- hexagonal ordered SrCuSb0.5As0.5 (P-6m2, no. 187): r²SCAN absorption of a small sphere in water (400 to 700 nm) 12 μm²/μm³, absorption of a small sphere in water (700 to 1350 nm) 0.59 μm²/μm³
- ScGe3Te6 (P21/m): r²SCAN+rVV10 states at the Fermi level 0.16 per eV per atom
- Sc4PdZn2Ga (R-3m): r²SCAN bulk modulus 92 GPa
- orthorhombic Y5NbRu6 (Immm, no. 71): r²SCAN mean Bader charge (Y) 1.51 e, mean Bader charge (Nb) 1.11 e, mean Bader charge (Ru) -1.44 e
- Cs3P6N11 (P4132): r²SCAN nearest neighbours (P–N) 1.59 Å, nearest neighbours (Cs–N) 3.05 Å
- rhombohedral TlBS2 (R-3m, no. 166): r²SCAN electron mass (in the ab plane) 1.6 m_e, electron mass (along c) 0.81 m_e
- Zr2IrAs (P21/m): r²SCAN elastic constant (C11) 271 GPa, elastic constant (C12) 126 GPa, elastic constant (C13) 99.2 GPa, elastic constant (C22) 236 GPa, elastic constant (C23) 114 GPa, elastic constant (C33) 205 GPa
- orthorhombic Hf6Co5Ru (Immm, no. 71): r²SCAN states at the Fermi level 0.43 per eV per atom
- rhombohedral Ta4MoSe9S (R3m, no. 160): r²SCAN+rVV10 elastic constant (C11) 173 GPa, elastic constant (C12) 52.8 GPa, elastic constant (C13) 9.3 GPa, elastic constant (C33) 48.0 GPa, elastic constant (C44) 11.7 GPa, elastic constant (C14) -3.0 GPa
- B11 TiAg (P4/nmm, no. 129): r²SCAN wavelength (dip in reflectance) 440 nm, reflectance (dip in reflectance) 47 %
- monoclinic TiNb5C5 (C2/m, no. 12): r²SCAN electrons per atom (filled shells, Ti 3d) 2.7, band centre from the Fermi level (filled shells, Ti 3d) -3.69 eV, electrons per atom (filled shells, Nb 4d) 4.0, electrons per atom (filled shells, C 2p) 3.3, band centre from the Fermi level (filled shells, C 2p) -4.22 eV
- VCuGaAl (Pmmm): r²SCAN interband ε2 (0.5 eV) 17, interband ε2 (0.75 eV) 13, interband ε2 (1 eV) 14, interband ε2 (1.25 eV) 18, interband ε2 (1.5 eV) 16, interband ε2 (2 eV) 17
- monoclinic Rb2Tl2PtO6 (C2/m, no. 12): r²SCAN calculated least direct gap with spin-orbit coupling 1.70 eV
- orthorhombic LaSc2S4 (Cmcm, no. 63): r²SCAN shear modulus 45.9 GPa, Young's modulus 117 GPa, Poisson ratio 0.27, density 3.98 g/cm³, hydrostatic bulk modulus 84.0 GPa, universal anisotropy index 0.30
- Ti3Nb (Amm2): r²SCAN electrons per atom (filled shells, Ti 3d) 2.9, band centre from the Fermi level (filled shells, Ti 3d) -1.16 eV, electrons per atom (filled shells, Nb 4d) 4.4, band centre from the Fermi level (filled shells, Nb 4d) -1.68 eV
- tetragonal YPt2Al2 (I4/mmm, no. 139): r²SCAN colour CIELAB (L*) 85, colour CIELAB (a*) -2, colour CIELAB (b*) 20, colour CIELAB (C*) 20
- LaCeO2Te (I4mm): HSE06 calculated least direct gap 2.94 eV
- rhombohedral Ni3Sn4 (R-3m, no. 166): r²SCAN mean interband ε2 from 800 to 2500 nm 25
- tetragonal Pd12Ag3Ge (P4/mmm, no. 123): r²SCAN field gradient Vzz (Ge) -2.65 ×10²¹ V/m², field gradient's asymmetry (Ge) 0.00, quadrupole coupling size (Ge) 12.5 MHz, highest NQR line (Ge) 2.09 MHz
- Gd4Zr3O12 (P1): r²SCAN electron mass (at 18° from a) 2.0 m_e, electron mass (at 37° from b) 2.9 m_e, electron mass (at 26° from the normal to the ab plane) 8.2 m_e
- orthorhombic Ba4LaNb3O12 (Fmm2, no. 42): r²SCAN density 6.33 g/cm³
- scheelite-type NH4ReO4 (I4_1/a, no. 88): r²SCAN+rVV10 nearest neighbours (N–H) 1.03 Å, nearest neighbours (Re–O) 1.73 Å
- tetragonal ScNi2Ge2Si (I4/mmm, no. 139): r²SCAN interband ε2 (0.5 eV) 69, interband ε2 (0.75 eV) 37, interband ε2 (1 eV) 24, interband ε2 (1.25 eV) 21, interband ε2 (1.5 eV) 20, interband ε2 (2 eV) 19
- trigonal Rb2Sn2BiP (P3m1, no. 156): r²SCAN+rVV10 states at Fermi level with spin-orbit coupling 0.04 per eV per atom